Simulation summary

compound & space group & case & lab value & functional & remark & result \\
\hline
zincblende InP & - & uniaxial [110] strain of +0.8% & unstrained InP (zincblende, F-43m): thermal conductivity = 70 W/(m K) (298 K) & PET-MAD-S 1.6 (machine-learned potential) & - & κl,avg (300 K) 70.82 W/mK; average κL at 300 K (isotopically pure) 71.49 W/mK \\
C₅NbSi₃Ti & P3m1, #156 & - & - & r²SCAN & without LO-TO splitting & maximum zone-center phonon frequency (no LO-TO splitting) 807 cm⁻¹ \\
ordered Ac₂NOBr₀.₅Cl₀.₅ & C222, #21 & - & - & r2SCAN+D3(BJ)-ATM & doubtful: it includes the strain energy of another functional's geometry & formation energy -2.6 eV per atom \\
Bi₂CaO₆ & P-31m, #162 & +1% equibiaxial strain in (0001), other strain components zero & - & r²SCAN & - & softest optical mode frequency at q = 0 (negative if unstable) 76.27 cm⁻¹ \\
In4PAsSb2 & R3m & at 2 GPa & - & r2SCANh+SOC & - & cell volume per atom 30 Å3/atom \\
IrAsTe & Pmn21 & - & - & SCAN0 & - & calculated Eg 1.5 eV \\
Al3BN4 & P-43m & +1% biaxial strain in the (110) plane & - & HSE06 & - & calculated Eg 4.5 eV \\
CsInSe & C2/m & - & - & r²SCAN & - & calculated density 4.333 g/cm3; nearest-neighbor distance averaged over all atoms 3.093 Å; length of lattice vector a 15.46 Å; lattice parameter b 4.344 Å; lattice parameter c 7.991 Å; lattice angle β of the conventional cell 111.1 degrees \\